Computed values

ZrMo2O8 [C2/m] | derived from DFT (r2SCAN) | band gap of the r2SCAN run from which G0W0 starts: 3.31 eV